Simulation summary

SnZn (P6₃/mmc) by r²SCAN => Im ε_inter at ħω = 3 eV 9.2, Im ε_inter at ħω = 5 eV 3.2
B₂CaRhRu (I4̄m2) by r²SCAN => Im ε_inter at ħω = 3 eV 8.3, Im ε_inter at ħω = 5 eV 7.5
Co₈MnS₈ (Fm3̄m) by r²SCAN => Im ε_inter at ħω = 0.5 eV 57, Im ε_inter at ħω = 0.75 eV 41, Im ε_inter at ħω = 1 eV 30, Im ε_inter at ħω = 1.25 eV 27, Im ε_inter at ħω = 1.5 eV 23, Im ε_inter at ħω = 2 eV 19
AgAu₂Ga₂Y (P3̄m1) by r²SCAN => Im ε_inter at ħω = 0.5 eV 90, Im ε_inter at ħω = 0.75 eV 40, Im ε_inter at ħω = 1 eV 31, Im ε_inter at ħω = 1.25 eV 24, Im ε_inter at ħω = 1.5 eV 18, Im ε_inter at ħω = 2 eV 11
AgLaZn₁₁ (C2/m) by r²SCAN => Im ε_inter at ħω = 0.5 eV 99, Im ε_inter at ħω = 0.75 eV 65, Im ε_inter at ħω = 1 eV 43, Im ε_inter at ħω = 1.25 eV 37, Im ε_inter at ħω = 1.5 eV 39, Im ε_inter at ħω = 2 eV 33
Al₄Au₂Ca₃ (C2/m) by r²SCAN => Im ε_inter at ħω = 3 eV 7.1, Im ε_inter at ħω = 5 eV 5.1
CaGeIr (Pnma) by r²SCAN => Im ε_inter at ħω = 3 eV 9.9, Im ε_inter at ħω = 5 eV 6.6
Au₄Ba₃ (Cmcm) by r²SCAN => Im ε_inter at ħω = 3 eV 6.3, Im ε_inter at ħω = 5 eV 5.8
Bi₂MnSr (I4/mmm) by r²SCAN+rVV10 => Im ε_inter at ħω = 3 eV 11, Im ε_inter at ħω = 5 eV 9.3
Ba₂InMg₆Zn (R3̄m) by r²SCAN => Im ε_inter at ħω = 3 eV 8.4, Im ε_inter at ħω = 5 eV 2.1
Sc6Rh5Pt (Cmmm) by r²SCAN => Im ε_inter at ħω = 0.5 eV 78, Im ε_inter at ħω = 0.75 eV 41, Im ε_inter at ħω = 1 eV 28, Im ε_inter at ħω = 1.25 eV 20, Im ε_inter at ħω = 1.5 eV 15, Im ε_inter at ħω = 2 eV 9.1
As₂AuPd₇ (I4/mmm) by r²SCAN => Im ε_inter at ħω = 0.5 eV 90, Im ε_inter at ħω = 0.75 eV 40, Im ε_inter at ħω = 1 eV 31, Im ε_inter at ħω = 1.25 eV 23, Im ε_inter at ħω = 1.5 eV 17, Im ε_inter at ħω = 2 eV 14
CTi₃Tl (Pm3̄m) by r²SCAN => Im ε_inter at ħω = 0.5 eV 30, Im ε_inter at ħω = 0.75 eV 29, Im ε_inter at ħω = 1 eV 22, Im ε_inter at ħω = 1.25 eV 19, Im ε_inter at ħω = 1.5 eV 16, Im ε_inter at ħω = 2 eV 19
NbPt₉Y₂ (P4/mmm) by r²SCAN => Im ε_inter at ħω = 0.5 eV 12, Im ε_inter at ħω = 0.75 eV 13, Im ε_inter at ħω = 1 eV 25, Im ε_inter at ħω = 1.25 eV 30, Im ε_inter at ħω = 1.5 eV 27, Im ε_inter at ħω = 2 eV 38
Sc8CTe3S3 (R-3m) by r²SCAN => Im ε_inter at ħω = 0.5 eV 26, Im ε_inter at ħω = 0.75 eV 31, Im ε_inter at ħω = 1 eV 21, Im ε_inter at ħω = 1.25 eV 15, Im ε_inter at ħω = 1.5 eV 10, Im ε_inter at ħω = 2 eV 7.8
Y4Pt2In5 (P2/m) by r²SCAN => Im ε_inter at ħω = 3 eV 12, Im ε_inter at ħω = 5 eV 6.9